{"formula": "N diffusion along the coincidence interface of Ru(0001) with N-terminated TiN(111)", "case": "commensurate 16:13 interface supercell, rotated 13.9°, TiN strained 0.3%/0.3%", "xc": "PBEsol", "remark": "the same calculation in r2SCAN missed its lab check; an idealized interface; some host atoms leave their sites in the lowest form", "segregation energy from its most stable site in bulk Ru (negative if bound) [eV]": -0.95}
{"formula": "Zn at the interface of a Σ7 (0001) twist bicrystal of hcp Ru", "case": "solute coverage 0.75 atoms/nm²", "xc": "RPBE", "remark": "the same calculation in r2SCAN missed its lab check", "segregation energy from its most stable site in bulk Ru (negative if bound) (most stable site) [eV]": -0.62}